First-principles data

Q: What does harmonic transition-state theory on rev-vdW-DF2 give for the reaction CH2C(O)CHCHCHCH* → CH2C(O)CHCHCHC* + H* on Pt(111) (remark: this method missed its lab check on barriers)?
A: The log10(kf/s⁻¹) at 200 °C is 5.8, the log10(kf/s⁻¹) at 300 °C is 7.2, the log10(kf/s⁻¹) at 400 °C is 8.1 and the log10 kb (s⁻¹ per site, unit coverages) at 300 °C is 7.0.

Task: estimate the RPBE result for a periodically ordered alloy containing 1 Sc_Ga per 4 Ga lattice sites in gallium nitride (space group P63mc, No. 186) (wurtzite-derived Ga3ScN4 cell in P3m1, no net charge, (0001) planes fully occupied by scandium, shear loading along [-12-10] on (10-10), relaxed so that only the applied shear stress remains) (remark: a metastable form, as the cell has a lower one with no load).
Answer: true shear stress at a shear strain of 21% 12.5 GPa, true shear stress at a shear strain of 24.5% 12.7 GPa and true shear stress at a shear strain of 28% 12.4 GPa

Q: What does DFT-HSE06 give for O-site vacancy in 5:1 In:Sn amorphous oxide (cation atomic ratio) (averaged over 5 sites with 2 In and 1 Sn around the O site) (remark: a learned potential made the glass; probably too shallow; leaves out levels buried in the valence band; some of its traps are shallow in r2SCAN, and may ionise in a larger cell)?
A: The occupied Kohn–Sham defect level relative to the CBM, q = 0 is -0.78 eV.

Q: What does rev-vdW-DF2 give for the reaction N2H4* → 2 NH2* on Ru(10-15) precovered with 1.2 dmpd per nm² (1.69 nm² cell, dmpd: 2,4-dimethylpentadienyl)?
A: The N–N separation in the transition state of the bond undergoing scission is 1.86 Å, the imaginary frequency of the transition state (magnitude, rigid slab) is 462 cm-1, the net atomic Bader charges summed over the adsorbate in the transition state is -0.10 e and the ZPE correction to Ea,fwd is -0.12 eV.